Simulation summary

a rhombohedral Bi(01-12)/orthorhombic RuSb2(110) stack was studied in r2SCAN+rVV10 with HSE06 band edges (remark: this method failed a lab check: a barrier's change between two metals on one substrate), where its electron barrier equals -0.0762 eV and its hole barrier equals 0.598 eV.
a L12 Ni3Si(100)/trigonal CdAs2O6(10-10) stack, fit 2 was studied in r2SCAN+rVV10 with HSE06 band edges (remark: this method failed a lab check: a barrier's change between two metals on one substrate), where its electron barrier equals 0.372 eV and its hole barrier equals 3.85 eV.
Within r2SCAN+rVV10 with HSE06 band edges, a tetragonal NbAs(001)/monoclinic TiS3(001) stack (remark: this method failed a lab check: a barrier's change between two metals on one substrate) is found to have an electron barrier of 0.130 eV and a hole barrier of 0.957 eV.
a tetragonal TiSb2(112)/monoclinic Nb2O5(100) stack was studied in r2SCAN+rVV10 with HSE06 band edges (remark: this method failed a lab check: a barrier's change between two metals on one substrate), where its electron barrier equals 0.256 eV and its hole barrier equals 3.85 eV.
Within r2SCAN+rVV10 with HSE06 band edges, the Sb(0001)–ML phosphorene interface (remark: this method failed a lab check: a barrier's change between two contacts, against spectra) is found to have an electron barrier of 0.551 eV and a hole barrier of 0.966 eV.
Within r2SCAN+rVV10 with HSE06 band edges, a TiSi2(001) [Cmcm]/orthorhombic P(010) stack (remark: this method failed a lab check: a barrier's change between two metals on one substrate) is found to have an electron barrier of 0.396 eV and a hole barrier of -0.00286 eV.
Within r2SCAN with HSE06 band edges, a Ru contact on Ga2AsP(001) (remark: this method failed a lab check: a barrier's change between two contacts on one III–V crystal; this method failed a lab check: a barrier's change between two nitrides or other such compounds on Si or Ge) is found to have an electron barrier of 1.05 eV and a hole barrier of 0.760 eV.
a hexagonal Hf(10-10)/tetragonal Sm2O2Te(101) stack was studied in r2SCAN+rVV10 with HSE06 band edges (remark: this method failed a lab check: a barrier's change between two metals on one substrate; 4f levels left out), where its electron barrier equals 0.287 eV and its hole barrier equals 1.74 eV.